crystal & theory & remark & zero-point energy shift of the penetration transition state relative to the free-gas limit [eV] \\
\hline
one NH3 molecule on free-standing monolayer h-BN with a four-atom hole (one N and its three neighbours) whose 6 rim atoms are replaced by O & r²SCAN+rVV10 & - & 0.151 \\
one Ar atom on free-standing pristine monolayer InSe & r²SCAN+rVV10 & - & 0.037 \\
one Ne atom on free-standing monolayer h-BN with a six-atom hole (one ring) whose 6 rim atoms each carry one H & r²SCAN+rVV10 & - & 0.029 \\
one Ne atom on free-standing monolayer 1H-MoS2 with O in place of one S of the upper face & r²SCAN+rVV10 & bonds of the sheet break open; new bonds form within the sheet & 0.039 \\
one Ar atom on free-standing monolayer 1H-WS2 with two S vacancies, one in each face and as close as they can be & r²SCAN+rVV10 & bonds of the sheet break open; new bonds form within the sheet; an electronic state is unsure & 0.034 \\
one Ar atom on free-standing pristine hexagonal bilayer SiO2 & r²SCAN+rVV10 & - & 0.030 \\
CO/porous graphene (one molecule, free-standing sheet, fused two-ring C10 unit removed, 8 rim atoms with one H each) & r²SCAN+rVV10 & - & 0.025 \\
one He atom on free-standing pristine monolayer InSe & r²SCAN+rVV10 & - & 0.075 \\